| compound | symmetry | system | functional | average volume per atom [Å³/atom] |
|---|---|---|---|---|
| Bi2AuCuS4 | Pm | -0.75% biaxial strain in the (001) plane | DFT-PBEsol | 22.2 |